Computed values

Calculations on Na₃Li₂SbO₅ (Cm) with SCAN (remark: doubtful: it includes the strain energy of another functional's geometry) yield a ΔE_mix vs. C2/m Li₅SbO₅ and C2/m Na₅SbO₅ of 37.28 meV per atom.